PBEsol run on (10-10)-oriented GdNiAl surface in P-62m, No. 189, 11.8 Å film finished: density of states N(E) averaged over approximately EF ± 0.2 eV = 0.884 states/eV per atom, near-EF spin polarization = 2.64 %, highest spin magnetic moment among all atomic sites = 7.025 μB
PBEsol run on Ca4AuZn in P4/mmm, No. 123 finished: density of states N(E) averaged over approximately EF ± 0.2 eV = 0.814 states/eV per atom, modulus of rigidity (Hill average) = 15.71 GPa, Hill-averaged Young's modulus = 40.01 GPa, elastic stiffness constant C11 = 53.65 GPa, elastic stiffness constant C12 = 21.97 GPa, elastic stiffness constant C13 = 18.09 GPa
HSE06 run on iridium (Ir), slab model of the (0001) surface, about 13 Å thick, with Ru for the outermost Ir finished: density of states N(E) averaged over approximately EF ± 0.2 eV = 0.895 states/eV per atom
HSE06 run on (100)-oriented Ta3Mo surface in Pmma, No. 51, 4.6 Å film finished: density of states N(E) averaged over approximately EF ± 0.2 eV = 0.980 states/eV per atom
mBEEF run on La2Pd6Al, slab model of the (10-10) surface, about 10 Å thick (on the ordered crystal's own axes), with Y for the outermost La finished: density of states N(E) averaged over approximately EF ± 0.2 eV = 0.389 states/eV per atom
MVS run on uranium arsenide (UAs) in Fm-3m, No. 225, (001) face, 17.1 Å film finished: density of states N(E) averaged over approximately EF ± 0.2 eV = 0.829 states/eV per atom, near-EF spin polarization = 74.77 %, highest spin magnetic moment among all atomic sites = 2.689 μB
HSE06 run on (100)-oriented LaSc2Ga4 surface in Immm, No. 71, 8.1 Å film finished: density of states N(E) averaged over approximately EF ± 0.2 eV = 0.637 states/eV per atom
r²SCAN run on Nb5Co in Cmmm, (100) surface, 9.1 Å film finished: density of states N(E) averaged over approximately EF ± 0.2 eV = 1.139 states/eV per atom
rVV10 run on Y2OBr2 in C2/m, No. 12, freestanding sheet, 2 layers finished: density of states N(E) averaged over approximately EF ± 0.2 eV = 0.607 states/eV per atom
HSE06 run on HfAgCuIn, slab model of the (110) surface, about 14 Å thick finished: density of states N(E) averaged over approximately EF ± 0.2 eV = 0.294 states/eV per atom
LDA run on (101)-oriented Ni5Ga4Al surface in P4/mmm, No. 123, 8.5 Å film finished: density of states N(E) averaged over approximately EF ± 0.2 eV = 0.602 states/eV per atom
PBEsol run on Cu3ZnAl2 in Imma, (001) surface, 12.5 Å film finished: density of states N(E) averaged over approximately EF ± 0.2 eV = 0.277 states/eV per atom
HISS run on Fe3Pt2Pd in P4/mmm, (101) surface, 10.4 Å film finished: density of states N(E) averaged over approximately EF ± 0.2 eV = 0.325 states/eV per atom, near-EF spin polarization = -27.75 %, highest spin magnetic moment among all atomic sites = 3.526 μB
r²SCAN run on (10-10)-oriented BaCa6 surface in R-3, No. 148, 9.5 Å film finished: density of states N(E) averaged over approximately EF ± 0.2 eV = 1.507 states/eV per atom
r²SCAN run on AuIn8Bi2, slab model of the (100) surface, about 8 Å thick (on the ordered crystal's own axes) (remark: doubtful) finished: density of states N(E) averaged over approximately EF ± 0.2 eV = 0.509 states/eV per atom
HISS run on Fe2PdAl2B2 in Cmmm, (100) surface, 5.8 Å film finished: density of states N(E) averaged over approximately EF ± 0.2 eV = 0.168 states/eV per atom, near-EF spin polarization = 12.13 %, highest spin magnetic moment among all atomic sites = 2.627 μB
PBEsol+SOC run on (110)-oriented MgCe surface in Pm-3m, No. 221, 8.0 Å film (remark: doubtful) finished: density of states N(E) averaged over approximately EF ± 0.2 eV = 4.655 states/eV per atom
PBEsol+SOC run on (111)-oriented fcc cobalt surface, 4.0 Å film finished: density of states N(E) averaged over approximately EF ± 0.2 eV = 0.787 states/eV per atom, highest spin magnetic moment among all atomic sites = 1.697 μB, largest orbital moment magnitude on any atom = 0.078 μB
AM05 run on LaZnSi in I41md, (110) surface, 4.5 Å film finished: density of states N(E) averaged over approximately EF ± 0.2 eV = 0.649 states/eV per atom
LDA run on ZrPdNiSn in F-43m, No. 216 finished: density of states N(E) averaged over approximately EF ± 0.2 eV = 0.527 states/eV per atom, mean carrier speed at the Fermi energy = 4.084 10⁵ m/s
HSE06 run on In2Ga2PSb3 in R-3m, No. 166 finished: density of states N(E) averaged over approximately EF ± 0.2 eV = 0.446 states/eV per atom
PBEsol run on (100)-oriented tetragonal Heusler FeRh2Sn surface, 4.1 Å film finished: density of states N(E) averaged over approximately EF ± 0.2 eV = 1.005 states/eV per atom, near-EF spin polarization = -42.41 %, highest spin magnetic moment among all atomic sites = 3.094 μB
PBEsol run on HfMoAs in P-62m, (10-10) surface, 12.2 Å film finished: density of states N(E) averaged over approximately EF ± 0.2 eV = 0.592 states/eV per atom
WC run on ruthenium dioxide (RuO2) in P4_2/mnm, No. 136, (110) face, 15.8 Å film finished: density of states N(E) averaged over approximately EF ± 0.2 eV = 0.619 states/eV per atom
HSE06 run on Ti2NbRu3 in P4/mmm, No. 123 finished: density of states N(E) averaged over approximately EF ± 0.2 eV = 0.322 states/eV per atom
r²SCAN run on (110)-oriented MgScAu2 surface in Fm-3m, No. 225, 14.0 Å film finished: density of states N(E) averaged over approximately EF ± 0.2 eV = 0.534 states/eV per atom
PBEsol run on (100)-oriented BaAg2Sn2 surface in I4/mmm, No. 139, 4.8 Å film finished: density of states N(E) averaged over approximately EF ± 0.2 eV = 0.835 states/eV per atom
PBEsol run on (010)-oriented Mg8Ag2In surface in Imm2, No. 44, 21.3 Å film finished: density of states N(E) averaged over approximately EF ± 0.2 eV = 0.385 states/eV per atom
SG4 run on Ag3ZnIn8, (111) film, about 11 Å thick (remark: doubtful) finished: density of states N(E) averaged over approximately EF ± 0.2 eV = 0.433 states/eV per atom
GAM run on Co2AlSi, (110) film, about 8 Å thick (on the ordered crystal's own axes), with In for the outermost Al finished: density of states N(E) averaged over approximately EF ± 0.2 eV = 0.685 states/eV per atom, highest spin magnetic moment among all atomic sites = 0.651 μB
r²SCAN run on Ni6SbTe2 in I4mm, (100) surface, 5.6 Å film finished: density of states N(E) averaged over approximately EF ± 0.2 eV = 0.890 states/eV per atom
r²SCAN+SOC run on Y2Al3Si2 in C2/m, No. 12 finished: density of states N(E) averaged over approximately EF ± 0.2 eV = 0.278 states/eV per atom